Calculated properties

Within r²SCAN, GaSi2P (R3m) (remark: without LO-TO splitting) is found to have a maximum zone-center phonon frequency (no LO-TO splitting) of 511 cm-1.

TiRb2OCl4 (P4mm, No. 99) was studied in r2SCAN+rVV10 (remark: without LO-TO splitting), where its maximum zone-center phonon frequency (no LO-TO splitting) equals 783 cm-1.

CaSrP2O7 (C2, No. 5) was studied in r²SCAN (remark: without LO-TO splitting), where its maximum zone-center phonon frequency (no LO-TO splitting) equals 1111 cm-1.

Zn2(TeO3)Cl2 (Pccn) was studied in r2SCAN+rVV10 (remark: without LO-TO splitting), where its maximum zone-center phonon frequency (no LO-TO splitting) equals 798 cm-1.

MoLaBO6 (P21, No. 4) was studied in HSE06 (remark: without LO-TO splitting), where its maximum zone-center phonon frequency (no LO-TO splitting) equals 1471 cm-1.

K3SbSe4 (I-43m) was studied in r2SCAN+rVV10 (remark: without LO-TO splitting), where its maximum zone-center phonon frequency (no LO-TO splitting) equals 241 cm-1.

hexagonal GaHoO3 (P63cm, No. 185) was studied in r²SCAN (remark: without LO-TO splitting), where its maximum zone-center phonon frequency (no LO-TO splitting) equals 725 cm-1.

Na2B2F4H4 (P3m1, No. 156) was studied in r²SCAN (remark: without LO-TO splitting), where its maximum zone-center phonon frequency (no LO-TO splitting) equals 2447 cm-1.

Within HSE06, copper antimony ditelluride (CuSbTe2) (P3m1, No. 156) (remark: without LO-TO splitting) is found to have a maximum zone-center phonon frequency (no LO-TO splitting) of 170 cm-1.

Within PBEsol, SnTiO4 (P2/c, No. 13) (remark: without LO-TO splitting) is found to have a maximum zone-center phonon frequency (no LO-TO splitting) of 748 cm-1.

Within PBE, LuTeCl (P21/m, No. 11) (remark: without LO-TO splitting) is found to have a maximum zone-center phonon frequency (no LO-TO splitting) of 199 cm-1.

AlBiO3 (P4mm, No. 99) was studied in r²SCAN (remark: without LO-TO splitting), where its maximum zone-center phonon frequency (no LO-TO splitting) equals 683 cm-1.

NbTiNdO6 (P21/c, No. 14) was studied in r²SCAN (remark: without LO-TO splitting), where its maximum zone-center phonon frequency (no LO-TO splitting) equals 859 cm-1.

W3Y2Cs2O13 (C2/c, No. 15) was studied in r²SCAN (remark: without LO-TO splitting), where its maximum zone-center phonon frequency (no LO-TO splitting) equals 979 cm-1.

GaCsTe2 (C2/c, No. 15) was studied in r2SCAN+rVV10 (remark: without LO-TO splitting), where its maximum zone-center phonon frequency (no LO-TO splitting) equals 234 cm-1.

Within r²SCAN, Nd3GaO6 (Cmc21) (remark: without LO-TO splitting) is found to have a maximum zone-center phonon frequency (no LO-TO splitting) of 652 cm-1.